With HSE06, we obtain for Se substituting for Cl in Cs₂TlTiCl₆ [R3̄] (1 of 18 replaced) a calculated energy gap between occupied and unoccupied states of 2.434 eV, a cell spin magnetic moment of 2 μB and a largest on-site spin moment of 0.876 μB.
Calculations on chalcopyrite AgInSe2 [I-42d] with r2SCAN yield a length of lattice vector a of 6.154 Å and a unit cell dimension c of 11.86 Å. Experimentally, AgInSe2 (I-42d) has a = 6.102, c = 11.69 Å (chalcopyrite, 298 K).
Calculations on Ta substituting for Zr in Zr₂Co₃Si₄ [P2₁/c] (1 of 8 replaced) with SOGGA yield a D(E) averaged from about 0.4 eV below to about 0.4 eV above EF of 0.542 states/eV per atom.
With HISS+SOC, we obtain for the (100) surface of Na2UO4 [Pbam] (5.7 Å film) (remark: doubtful: the k-points may have missed a band edge, or a crossing of bands) a calculated energy band gap of 4.75 eV.